crystal; symmetry; theory; remark; result
Mg2AsP7; P1; r2SCANh; doubtful: it includes the strain energy of another functional's geometry; ΔE_mix vs. P21/c MgP₄ and P21/c MgAs₄ 11.27 meV atom⁻¹
MgAs2P2; P21/c; WC; -; "ΔE_mix vs. P21/c MgP₄ and P21/c MgAs₄ 35.84 meV atom⁻¹; optical transition energy (median) 3.630 eV"